O on N's site next to S on N's site in BN [F-43m] (charge +1, spin 1/2, about Cs symmetry, nucleus: B with 3 N at 1.53 to 1.54 Å and 1 S at 1.79 Å, 2.95 Å from the atom with the most spin, mean of 2 alike) was studied in DD-PBE0 on HSE06 geometries (remark: this charge is never the stable one), where its a_iso(¹¹B) equals 6.42 MHz, its dipolar hyperfine coupling T of ¹¹B (A∥ = a_iso + 2T) equals 1.67 MHz, its ¹¹B quadrupolar coupling constant CQ equals 0.90 MHz and its Voronoi spin population of the atom equals 0.019 electrons.